Simulation summary

P at the coincidence interface of Rh(111) with Ti(0001), one solute atom per 1.00 nm², matched at 16:13 surface cells, rotated by 13.9°, Ti strained by 1.6% and 1.6% | RPBE (remark: the same calculation in r2SCAN missed its lab check; an idealized interface, with no sites tried inside the Ti; the conductor would break within itself first) | Rice-Wang change in the work of separation per solute atom (negative if embrittling) (solute on the Ti fracture surface) -0.90 eV